With r2SCAN, we obtain for the Mo-N pair (Mo on Ru's site and interstitial N) in Ru in P63/mmc (96-site supercell, 3.63 Å apart, sharing 2 host neighbours, N beside 6 Ru) a shortest N-Ru distance of 1.99 Å.